When an In atom (neighbours O at 2.04, 2.05, 2.06 and 2.11 Å; nearest metal Zn at 3.11 Å; 4.25 Å from the defect) at an O vacancy (charge +1; the missing O was bonded to 2 In and 1 Ga; nearest metals Ga at 1.3 Å, In at 2.3 Å, In at 3.0 Å, Zn at 3.1 Å and Zn at 3.6 Å) in amorphous InGaZnO₄ generated with a cooling rate of 270 K/ps is calculated with HSE06 on r²SCAN geometries (remark: not checked against measurements; a learned potential made the glass; it may ionize in a larger cell; this method's Ga and In couplings were 30 to 70% too small in two measured radicals; the isotropic part lacks core polarization; this form is never the stable one in HSE06), the isotropic ¹¹⁵In HFCC is 158 MHz, the ¹¹⁵In hyperfine coupling tensor principal component (smallest in magnitude) is 156 MHz, the principal ¹¹⁵In hyperfine coupling constant of intermediate magnitude is 157 MHz and the principal ¹¹⁵In hyperfine coupling constant of greatest magnitude is 163 MHz.